Simulation summary

| Compound | Space group | System | Theory | Result |
|---|---|---|---|---|
| hexagonal WTe₂ | P6̄m2, hexagonal | sheet, 1-layer slab | TASK | effective mass of electrons 0.29 m0 |
| (112̄0)-oriented trigonal VCrTlI₆ surface | P312, trigonal | film thickness 7.1 Å | HISS | ionisation energy 6.59 eV |